polar orthorhombic HfO2 (#29), Mg_Hf-Ta_Hf complex, 0 charge state, S = 1/2, symmetry close to C1 by HSE06 (remark: this charge is never the stable one; the electron may be partly the host's own) -> net spin on all the Hf atoms -0.03 electrons, net spin on all the Mg atoms -0.01 electrons, net spin on all the O atoms 1.03 electrons, net spin on all the Ta atoms 0.00 electrons